First-principles data

crystal	space group	system	method	remark	result
gas-phase reaction Bi(NMe2)3 + HF → BiF(NMe2)2 + HNMe2	-	-	PBE0-D3(BJ)	not checked against measurements; the saddle lies below the separated products; the reactants first form a complex; the barrier from the reactants' complex may be much higher	activation enthalpy at 298 K (one step, from separated reactants) -68.1 kJ/mol; activation entropy at 298 K and 1 bar (one step, from separated reactants) -143 J/(mol K)
MFM capacitor at V = 0 (film: Pca21 Hf0.5Zr0.5O2 (001), both electrodes: Mo (110))	-	8 cation planes thick, ordered alloy, bcc Mo strained to fit the film, abrupt single-domain model, polarization counted from cubic fluorite, with Y in place of all the outermost cations and 1/2 O removed for each outermost cation at its top interface, polarized toward the top interface, at the interface that the polarization points away from	r2SCAN+rVV10	not checked against measurements	areal density of contacts from the film's Hf to the electrode's Mo 13.9 per nm²; shortest length of contacts from the film's Hf to the electrode's Mo 2.93 Å; mean length of contacts from the film's Hf to the electrode's Mo 3.45 Å
3C-SiC	F-43m	vacancy of C next to a vacancy of Si, 3C polytype, charge -1, spin 1/2, about Cs symmetry, nucleus: C with 3 Si at 1.83 Å, with the most spin	DFT-HSE06	-	principal ¹³C hyperfine value (smallest in size) 77.2 MHz; principal ¹³C hyperfine value (middle in size) 77.4 MHz; principal ¹³C hyperfine value (largest in size) 250 MHz; core-polarization part of the isotropic ¹³C hyperfine coupling -65.3 MHz
hexagonal MoTe2	-	Cu_i center, Δμi = 0 for all elements, relative to the elemental phases	DFT-HSE06	a lower state may be missing; not checked against measurements	formation energy with Fermi level in mid gap 0.86 eV; most stable charge with Fermi level in mid gap 1 e; formation energy with Fermi level at valence band top (charge +1) 0.25 eV
cubic BAs	-	O_i center, with 1 × 10²⁰ cm⁻³ of charge-neutral defects	HSE06 (partly with r2SCAN force constants) + T-matrix and Boltzmann transport	the same calculation in r2SCAN missed its lab check; from a small supercell, whose images affect the defect strongly; rough, as an atom is too loosely held to be harmonic	lattice thermal conductivity at 200 K 302 W/(m K); lattice thermal conductivity at 400 K 192 W/(m K); lattice thermal conductivity at 600 K 152 W/(m K)
(2×1)-reconstructed Si(100) with each dimer capped by one OH and one H (OH groups all on the same side of the row)	-	reaction O-H* + SiMe3(NMe2) → O-SiMe3* + HNMe2 (SiMe3(NMe2) = (dimethylamino)trimethylsilane), 1.18 nm² supercell, gas pressure 10 Pa	transition-state theory on HSE06-D3(BJ)//r2SCAN+rVV10	r2SCAN+rVV10 missed its lab check on sticking probabilities	log10 of the net rate per site in s⁻¹, ignoring competing reactions (150 °C) -1.1; log10 of the net rate per site in s⁻¹, ignoring competing reactions (250 °C) -1.4; log10 of the net rate per site in s⁻¹, ignoring competing reactions (350 °C) -1.5; log10 of the net rate per site in s⁻¹, ignoring competing reactions (450 °C) -1.6
monoclinic HfO2	P21/c	F_O center, minimum-energy configuration at every charge state	HSEsol	not checked against measurements	relaxation volume (charge 0) 2.8 Å³
In-Ga-Zn oxide (amorphous, 4:2:3 metal atomic ratio)	-	Ga atom (bonded to 4 O; 3.72 Å from the defect) at an O vacancy (charge +2; the missing O was bonded to 2 In, 1 Ga and 1 Zn; nearest metals Ga at 2.0 Å, In at 2.1 Å, In at 2.5 Å, Zn at 2.6 Å and Zn at 3.2 Å)	LAK on r2SCAN geometries	such values missed their lab check; a learned potential made the glass	quadrupole coupling C_Q of ⁷¹Ga 9.1 MHz
solid Rh(C6H10)(C5H5) (C6H10 has SMILES C=CCCC=C)	-	molecular crystal, space group Pc, 2 formula units per primitive cell, hypothetical packing copied from the Co analogue, an ordered model of a disordered crystal	rev-vdW-DF2	-	density 1.750 g/cm³; lattice constant along the unique axis 12.792 Å
complex of one aluminum vacancy and one oxygen atom substituting for nitrogen at the (21-30)-oriented 180° domain wall of wurtzite AlN	-	stepped IDB* (a kink each 2½ cells), propagating through movement of those kinks, net defect charge -2, defect coordinates (0.333, 0.667, 0) and (0.333, 0.667, -0.5) referred to the cell of the nonpolar parent phase, one defect in each 82 Å² of wall	r2SCAN on r2SCAN+rVV10 geometries	not checked against measurements; the defect partly reverses its neighbours; a well on the path isn't counted; uncorrected for its images' field, which can attract the wall	highest overall climb for the wall to pass the defect (easier direction) 1.420 eV; highest overall climb for the wall to pass the defect (harder direction) 2.134 eV
α-cristobalite SiO2(101) with a surface Si-H density of 4.9 nm⁻²	-	reaction Si-H* + Ru(tmm)(CO)3 → Si-Ru(CO)3(tmm·H)* (Ru(tmm)(CO)3 = tricarbonyl(trimethylenemethane)ruthenium), lateral cell area: 1.63 nm²	r2SCAN+rVV10	not checked against measurements	reaction energy (from the separated reactants to the adsorbed products) -0.46 eV
In-Ga-Zn oxide (amorphous, 5:1:6 metal atomic ratio)	-	O atom (bonded to 1 In and 3 Zn at 1.88 to 2.26 Å), defect-free, melt-quenched sample 1	HSE06 on r2SCAN geometries	such values missed their lab check; a learned potential made the glass	quadrupole coupling C_Q of ¹⁷O -2.30 MHz
a free-standing (-111) film of 2 cation layers cut from monoclinic (P21/c) Hf0.5Zr0.5O2	-	Hf and Zr in alternate planes, with 4 × (O replaced by 2 F) on each face per 44 Å² cell	r2SCAN+rVV10	not checked against measurements; it may have no barrier to the lower form; only metastable	spacing between cation layers 1 and 2 (counted from the face with the higher vacuum level) 3.357 Å
polar o-HfO2 with 9.38% of the cations replaced by Mg and 4.69% of the O sites left vacant as compensation	-	σ = 0, single SQS configuration, Hf29Mg3O61	DFT-HSE06	not checked against measurements	lattice constant a 5.202 Å; lattice constant b 5.037 Å; lattice constant c 5.067 Å
interstitial hydrogen near the Si4O5N2/Si(001) heterointerface	-	1.9 Å deep in the amorphous Si4O5N2 measured from interface #2, number of bonds: 1 to N for charge +1 e, 1 to Si for charge -1 e	HISS	one site in one model; its depth differs with its charge; the same calculation in HSE06 missed its lab check	effective correlation energy U (charge 0) -0.48 eV
initially clean monoclinic ZrO2(-111) with 3.0 O per nm² each replaced by 2 Br	-	reaction O(surface) + 2 HBr(g) → 2 Br(surface) + H2O(g), lateral cell area of 1.33 nm²	RPBE//r2SCAN+rVV10	not checked against measurements	mean reaction energy (from zero up to this coverage) -0.76 eV; mean reaction energy (from 1.5 per nm² up to this coverage) -0.28 eV
amorphous InGaZnO4 of low density (5.24 g/cm³)	-	Ga atom (neighbours O at 1.80, 1.81, 1.87 and 1.94 Å; nearest metal Zn at 2.84 Å), defect-free, quenched sample 1	r2SCAN ΔSCF	not checked against measurements; a learned potential made the glass	core-level Ga 2p binding-energy shift (relative to its element's mean in the defect-free film) 0.23 eV
B20 CoSi	P213	S_Si center	DFT-PBEsol	not checked against measurements	change in formation energy at a hydrostatic volume change of -1.5% 6 meV; change in formation energy at a hydrostatic volume change of +1.5% -8 meV; change in formation energy at -2% biaxial strain in the (001) plane -20 meV; change in formation energy at +2% biaxial strain in the (001) plane -45 meV; change in formation energy at -1% strain under uniaxial stress along [100] -2 meV; change in formation energy at +1% strain under uniaxial stress along [100] -6 meV
Ru at the Σ5 (210)[001] symmetric tilt grain boundary in fcc Ir	-	one solute atom per 0.83 nm²	DFT-r2SCAN	only its sign was checked against measurements; the fracture surfaces are metastable	Rice-Wang change in the work of separation per solute atom (negative if embrittling) (solute at its most stable site on either fracture surface) -0.03 eV; change in the work of separation per area (solute at its most stable site on either fracture surface) -0.01 J/m²
Mo(110) with 0.9 F/nm² on the terrace	-	etch step *MoO + *F → MoOF(g) (the Mo is an adatom, and takes F from the terrace), lateral cell area of 1.12 nm²	r2SCAN+rVV10	-	Mo-F distance at the transition state (a bond that the reaction forms) 2.49 Å; Mo-F distance at the transition state (a bond that the reaction breaks, shorter of two) 2.40 Å; Mo-F distance at the transition state (a bond that the reaction breaks, longer of two) 4.35 Å; lower bound on the transition state's imaginary frequency 136 cm-1
GaN	-	F_N-V_Ga, charge +1, spin 1, about Cs symmetry, nucleus: N with 3 Ga at 1.87 to 1.88 Å, 3.41 Å from the atom with the most spin	DFT-HSE06	the ground state is unsure	isotropic ¹⁴N hyperfine coupling a 9.72 MHz; axial ¹⁴N hyperfine coupling b (A∥ = a + 2b) 3.23 MHz; quadrupole coupling eQVzz/h of ¹⁴N -1.01 MHz; field-gradient asymmetry η 0.08; net spin on the atom (in its Voronoi cell) 0.133 electrons; net s spin on the atom (in its PAW sphere) 0.008 electrons
AlN(10-10), with one F on each top Al and one H on each top N	-	etch step *AlF + *NH + HF(g) + H2O(g) → *AlF-F + *NH-H + H2O(g) (HF splitting its H-F bond over AlF and NH, with H2O as the proton's relay), 0.93 nm² cell	HSE06-D3(BJ)//r2SCAN+rVV10	not checked against measurements	co-adsorption energy of both molecules before reaction (negative if bound) -1.12 eV; reaction energy (from the separated reactants to the separated products) 1.01 eV; reaction energy (from the separated reactants to the adsorbed products, before desorption) 0.53 eV; desorption energy of the gaseous product 0.48 eV
gaseous SeO2	-	name: selenium dioxide	ωB97M-V//ωB97X-D3(BJ)	-	change in the cation's energy on relaxing from the neutral's geometry -0.27 eV; change in the anion's energy on relaxing from the neutral's geometry -0.24 eV
In-Ga-Zn oxide (amorphous, 3:2:1 metal atomic ratio)	-	O atom (bonded to 3 In and 1 Zn; 3.61 Å from the defect) at interstitial H (charge -1; as a hydroxyl; nearest metals In at 2.6 Å, In at 2.7 Å, In at 2.9 Å, In at 2.9 Å and Ga at 3.2 Å)	LAK on r2SCAN geometries	such values missed their lab check; a learned potential made the glass; it may ionize in a larger cell; metals trap two of the electrons, and in HSE06 such forms are almost never as stable as charge +1	quadrupole coupling C_Q of ¹⁷O 3.45 MHz
Ga2O3 (amorphous)	-	Ga atom (bonded to 4 O at 1.85 to 1.87 Å), defect-free, melt-quenched sample 1	r2SCAN with semicore states	such values missed their lab check; a learned potential made the glass; the sign means little, as η is near 1	quadrupole coupling C_Q of ⁷¹Ga 21.5 MHz
the reaction Al(CH3)2* + RuCl4* → Al(CH3)2Cl* + RuCl3* on Ru(0001)	-	-	r2SCAN+rVV10//rev-vdW-DF2	this method puts whole depositions too far uphill	reaction energy (each species adsorbed separately) 0.41 eV
Sr-for-Hf substitution at the (010)-plane 180° ferroelectric domain wall in o-phase (Pca2_1) Hf0.5Zr0.5O2	-	sign change of the tetragonal order parameter at a locally Pbca wall, polar sheets in register, layer-by-layer cation order along c, charge -2 defect at (x, y, z) = (0, 0, 0) of the nonpolar parent cell, one every 53 Å² of wall, O crosses the metal plane during wall migration	PBEsol on r2SCAN+rVV10 geometries	not checked against measurements; uncorrected for its images' field, which can attract the wall	barrier for the wall to step through the defect (easier direction) 0.752 eV; barrier for the wall to step through the defect (harder direction) 0.836 eV; highest overall climb for the wall to pass the defect (easier direction) 0.855 eV; highest overall climb for the wall to pass the defect (harder direction) 0.952 eV
aluminum replacing one titanium atom 1.3 Å below the silicon-terminated (021) face of C49-TiSi2	-	axes a < c < b, Al relaxes off the site	RPBE on rescaled rev-vdW-DF2 geometries	the same calculation in rev-vdW-DF2 missed its lab check on pure metals; the real surface would probably be partly covered by its own adatoms	substitution energy (Al taken from solid Al, Ti returned to solid Ti) 2.16 eV
Ga_Ni in NiSi(111) (Ni/Si-terminated, site depth 1.7 Å)	-	indexed with b < a < c	rev-vdW-DF2	this method missed its lab check on pure metals; metastable, as the impurity lies lower away from the site	substitution energy (Ga taken from gaseous GaH3 minus 3/2 H2, Ni returned to ferromagnetic solid Ni) 0.32 eV; segregation energy (from the like site 4.0 Å deep, negative if this site is favored) -0.52 eV
decomposition of surface-bound OC(O)CFO to surface-bound OC(O)CO and fluorine adatom on Cu(111)	-	-	harmonic transition-state theory on rev-vdW-DF2	this method missed its lab check on barriers	log10 of the forward rate constant in s⁻¹ (200 °C) 1.9; log10 of the forward rate constant in s⁻¹ (300 °C) 3.8; log10 of the forward rate constant in s⁻¹ (400 °C) 5.1; log10 of the backward rate constant in s⁻¹ (300 °C, per site at unit coverages) 7.9
Ni2Si	Pnma	W_Si center	DFT-r2SCAN	not checked against measurements	formation energy relative to that of W's most stable site (extreme Ni-rich limit, where a native defect costs no energy) 0.00 eV; formation energy relative to that of W's most stable site (extreme Si-rich limit, where a native defect costs no energy) 3.06 eV; formation energy relative to that of W's most stable site (chemical potentials midway between their two extremes) 1.38 eV
In	I4/mmm	body-centred tetragonal structure, in tension along [110], other stresses relaxed	DFT-r2SCAN	in r2SCAN the structure is unstable, or nearly so, even before it's strained	transverse strain (along [001], at 1% tensile strain) -0.8 %; transverse strain (along [001], at 1.75% tensile strain) -1.5 %; transverse strain (along [001], at 2.1% tensile strain) -1.9 %; transverse strain (along [001], at 2.5% tensile strain) -2.4 %